HSE06-D3(BJ)//r2SCAN+rVV10 gives the etch step (*Si)(*SiH)2SiF + F2(g) → (*Si)(*SiH)SiF2 + *SiHF (F2 breaking the Si-Si chain bond) on (110) surface of silicon with every outermost atom terminated by a single hydrogen atom (1.25 nm² cell) (remark: its k-points omit Γ, so the gap may be too wide) a calculated thin-slab bandgap (before the etch step, surface states included) of 2.51 eV, an E_HOMO (slab, before reaction, vs. vacuum) of -5.69 eV and an energy of the lowest unoccupied state of the initial slab, referenced to vacuum of -3.18 eV.

HSE06-D3(BJ)//r2SCAN+rVV10 predicts that the etch step (*O)3SiF + HF(g) → (*O)2SiF2 + *OH (HF breaking the Si-O back bond) on a-SiO2 (1.4 free OH nm⁻²) (at the Si that starts bonded to F at 1.58, O at 1.63, O at 1.63 and O at 1.65 Å, whose 1.65 Å bond breaks, 1.45 nm² cell) (remark: one patch of a glass that a learned potential made; one site of one small amorphous model; the surface is metastable, as it has a lower form) has a calculated thin-slab bandgap (before the etch step, surface states included) of 6.94 eV, an E_HOMO (slab, before reaction, vs. vacuum) of -8.98 eV and an energy of the lowest unoccupied state of the initial slab, referenced to vacuum of -2.03 eV.